{"compound": "NiSi", "space_group": "Pnma", "system": "Ca on Ni's site", "method": "RPBE on r2SCAN geometries", "remark": "not checked against measurements", "solution energy (against bulk Ca and bulk Ni) [eV]": 4.04}
{"compound": "Mo interstitial in a-Al3O3N", "system": "q = +1, midgap Fermi level, mean over the most stable site in each supercell", "method": "PBEsol on r2SCAN geometries", "remark": "not checked against measurements; a learned potential made the glass", "solution energy (against bulk Mo) [eV]": 3.72, "solution energy (against a free Mo atom) [eV]": -3.40}
{"compound": "added yttrium atom in amorphous SiO2 with OH/Si = 1/6", "system": "q = +2, midgap Fermi level, mean over the most stable site in each supercell", "method": "PBEsol on r2SCAN geometries", "remark": "not checked against measurements; the glass is a bond-switching model", "solution energy (against bulk Y) [eV]": -0.55, "solution energy (against a free Y atom) [eV]": -5.16}
{"compound": "cubic ZrN", "space_group": "Fm-3m", "system": "Pd_Zr, rich limits from the elemental reference phases or the onset of spontaneous vacancy formation, neglecting secondary compound phases", "method": "RPBE on r2SCAN geometries", "remark": "not checked against measurements", "solution energy (Zr-rich, Pd from bulk Pd) [eV]": 3.71, "solution energy (N-rich, Pd from bulk Pd) [eV]": 1.74}
{"compound": "cubic TiN", "space_group": "Fm-3m", "system": "Sb_Ti, rich limits from the elemental reference phases or the onset of spontaneous vacancy formation, neglecting secondary compound phases", "method": "RPBE on r2SCAN geometries", "remark": "not checked against measurements", "solution energy (Ti-rich, Sb from bulk Sb) [eV]": 6.81, "solution energy (N-rich, Sb from bulk Sb) [eV]": 5.05}
{"compound": "Pt interstitial in a-Ta36Si14N50", "system": "atom relaxed after insertion at the largest voids, unweighted mean over sites", "method": "RPBE on r2SCAN geometries", "remark": "not checked against measurements; a learned potential made the glass; the glass settled further at some sites; an estimate, as the glass settled further at some sites", "solution energy (against bulk Pt) [eV]": 0.50}
{"compound": "an extra Ni atom in densified amorphous SiO2", "system": "charge +1, Fermi level at mid-gap, mean over cells' lowest sites", "method": "DD-PBE0 on r2SCAN geometries", "remark": "not checked against measurements; the glass is a bond-switching model", "solution energy (against a free Ni atom) [eV]": -2.05}
{"compound": "Pd2Si", "space_group": "P-62m", "system": "C trapped at a vacancy of Pd, the lowest of the inequivalent Pd sites, C next to 2 Si and 2 Pd, including the vacancy's formation, C taken from CH4 with release of H2, removed Pd referred to the pure element", "method": "r2SCAN+rVV10 on rescaled r2SCAN geometries", "remark": "not checked against measurements", "solution energy (without zero-point energy) [eV]": 5.21, "solution energy (with zero-point energy from r2SCAN) [eV]": 4.63}
{"compound": "orthorhombic TiSi", "space_group": "Pnma", "system": "Sc_Si, rich limits from the elemental reference phases or the onset of spontaneous vacancy formation, neglecting secondary compound phases", "method": "DFT (r2SCAN)", "remark": "not checked against measurements", "solution energy (Ti-rich, Sc from bulk Sc) [eV]": 1.94, "solution energy (Si-rich, Sc from bulk Sc) [eV]": 3.55}
{"compound": "cubic Rh", "space_group": "Fm-3m", "system": "Ca_Rh", "method": "DFT (r2SCAN)", "remark": "not checked against measurements", "solution energy (against bulk Ca) [eV]": 0.37}
{"compound": "interstitial La atom in densified a-SiO2", "system": "q = +1, midgap Fermi level, mean over the most stable site in each supercell", "method": "DFT (r2SCAN)", "remark": "not checked against measurements; the glass is a bond-switching model", "solution energy (against bulk La) [eV]": -1.85, "solution energy (against a free La atom) [eV]": -5.78}
{"compound": "Ta interstitial in a-Si3N4", "system": "q = +4, midgap Fermi level, mean over the most stable site in each supercell", "method": "r2SCAN+rVV10 on r2SCAN geometries", "remark": "not checked against measurements; a learned potential made the glass; the guest binds to a flaw of the glass in some cells", "solution energy (against bulk Ta) [eV]": 4.94, "solution energy (against a free Ta atom) [eV]": -3.37}
{"compound": "tetragonal Ta4N5", "space_group": "I4/m", "system": "one C atom captured by the Ta monovacancy, C with 1 N neighbours, host N displaced off lattice sites, vacancy formation included, C from CH4 releasing H2, removed Ta referenced to the pure element", "method": "RPBE on rescaled r2SCAN geometries", "remark": "not checked against measurements; a site further from the vacancy may bind it more", "solution energy (without zero-point energy) [eV]": 6.21, "solution energy (with zero-point energy from r2SCAN) [eV]": 5.71}
{"compound": "orthorhombic TiSi2", "space_group": "Cmcm", "system": "Hf_Ti", "method": "PBEsol on r2SCAN geometries", "remark": "not checked against measurements", "solution energy (against bulk Hf and bulk Ti) [eV]": 0.24}
{"compound": "cubic TiC", "space_group": "Fm-3m", "system": "Fe_C", "method": "DFT (r2SCAN)", "remark": "not checked against measurements", "solution energy (against bulk Fe and diamond) [eV]": 5.08}
{"compound": "Ni2Si", "space_group": "Pnma", "system": "interstitial Zn", "method": "RPBE on r2SCAN geometries", "remark": "not checked against measurements; it pushes an atom of Si off its site", "solution energy (against bulk Zn) [eV]": 3.48}
{"compound": "NbAl3", "space_group": "I4/mmm", "system": "Co on Nb's site", "method": "RPBE on r2SCAN geometries", "remark": "not checked against measurements", "solution energy (against bulk Co and bulk Nb) [eV]": 1.51}
{"compound": "hexagonal Re", "space_group": "P63/mmc", "system": "Zr_Re", "method": "optB86b-vdW on r2SCAN geometries", "remark": "not checked against measurements", "solution energy (against bulk Zr) [eV]": 1.01}
{"compound": "trigonal V2N", "space_group": "P-31m", "system": "In_i", "method": "PBEsol on r2SCAN geometries", "remark": "not checked against measurements", "solution energy (against bulk In) [eV]": 7.63}
{"compound": "cubic Ni3Si", "space_group": "Pm-3m", "system": "one I atom captured by the Si monovacancy, I coordinated by 12 Ni, vacancy formation energy included, I referenced to I2 gas and removed Si to elemental Si", "method": "PBEsol on rescaled r2SCAN geometries", "remark": "not checked against measurements", "solution energy (without zero-point energy) [eV]": 4.15, "solution energy (with zero-point energy from r2SCAN) [eV]": 4.17}
{"compound": "Ru2Al3", "space_group": "I4/mmm", "system": "W on Ru's site", "method": "optB86b-vdW on r2SCAN geometries", "remark": "not checked against measurements", "solution energy (against bulk W and bulk Ru) [eV]": 2.37}
{"compound": "an extra Co atom in amorphous Ge2As3Se5", "system": "charge 0, mean over cells' lowest sites", "method": "DFT (r2SCAN)", "remark": "not checked against measurements; a learned potential made the glass; the guest binds to a flaw of the glass in some cells; the glass settled further in some cells", "solution energy (against bulk Co) [eV]": 0.18, "solution energy (against a free Co atom) [eV]": -4.45}
{"compound": "VN", "space_group": "P-6m2", "system": "interstitial Cl, most stable site, Cl takes a site of N and pushes that atom out, Cl next to 6 V and 9 N, host N displaced off the lattice sites, Cl taken from Cl2 gas", "method": "r2SCAN+rVV10 on rescaled r2SCAN geometries", "remark": "not checked against measurements; the lowest interstitial has a host atom off its site, which may take a high barrier to reach; in the undisturbed crystal it would dissolve less, bind to vacancies much more strongly and perhaps move faster; the small cell strains the interstitial, raising its energy", "solution energy (without zero-point energy) [eV]": 8.56, "solution energy (with zero-point energy from r2SCAN) [eV]": 8.63}
{"compound": "Ta2N", "space_group": "P-31m", "system": "Hf on Ta's site", "method": "RPBE on r2SCAN geometries", "remark": "not checked against measurements", "solution energy (against bulk Hf and bulk Ta) [eV]": -0.59}
{"compound": "hexagonal TaN", "space_group": "P-62m", "system": "C_i, ground-state site, C displaces host N from its site, 5-fold Ta coordination, ejected N off the lattice, C supplied by CH4, H2 released", "method": "DFT (r2SCAN)", "remark": "not checked against measurements; the lowest interstitial has a host atom off its site, which may take a high barrier to reach; in the undisturbed crystal it would dissolve less, bind to vacancies much more strongly and perhaps move faster", "solution energy (without zero-point energy) [eV]": 3.32, "solution energy (with zero-point energy) [eV]": 2.79}
{"compound": "NbC", "space_group": "Fm-3m", "system": "interstitial Na", "method": "RPBE on r2SCAN geometries", "remark": "not checked against measurements; the ideal crystal is unstable in this method; it pushes an atom of C off its site", "solution energy (against bulk Na) [eV]": 9.13}
{"compound": "hexagonal TaSi2", "space_group": "P6222", "system": "one B atom captured by the Si monovacancy, B coordinated by 7 Si and 5 Ta, vacancy formation energy included, B referenced to α-rhombohedral boron and removed Si to elemental Si", "method": "DFT (r2SCAN)", "remark": "not checked against measurements", "solution energy (without zero-point energy) [eV]": 1.41}
{"compound": "orthorhombic ZrSi2", "space_group": "Cmcm", "system": "Ta_Zr, rich limits from the elemental reference phases or the onset of spontaneous vacancy formation, neglecting secondary compound phases", "method": "DFT (r2SCAN)", "remark": "not checked against measurements", "solution energy (Zr-rich, Ta from bulk Ta) [eV]": 0.98, "solution energy (Si-rich, Ta from bulk Ta) [eV]": -0.61}
{"compound": "Nb interstitial in a-W36Si14N50", "system": "atom relaxed after insertion at the largest voids, unweighted mean over sites", "method": "DFT (r2SCAN)", "remark": "not checked against measurements; a learned potential made the glass", "solution energy (against bulk Nb) [eV]": -1.09}
{"compound": "tetragonal IrO2", "space_group": "P42/mnm", "system": "Be_O", "method": "PBEsol on r2SCAN geometries", "remark": "not checked against measurements", "solution energy (against bulk Be and O2) [eV]": 2.06}
{"compound": "cubic ZrC", "space_group": "Fm-3m", "system": "one B atom captured by the Zr monovacancy, 4 C around B, host C atoms off their lattice positions, vacancy creation counted, references α-rhombohedral B and pure Zr", "method": "RPBE on rescaled r2SCAN geometries", "remark": "not checked against measurements", "solution energy (without zero-point energy) [eV]": 5.90}
{"compound": "trigonal Ni2Al3", "space_group": "P-3m1", "system": "Fe_Al, most stable of the symmetry-inequivalent sites, chemical-potential limits from the pure elements or the onset of spontaneous vacancies, other compounds neglected", "method": "DFT (r2SCAN)", "remark": "not checked against measurements", "solution energy (Ni-rich, Fe from bulk Fe) [eV]": 0.59, "solution energy (Al-rich, Fe from bulk Fe) [eV]": 1.66}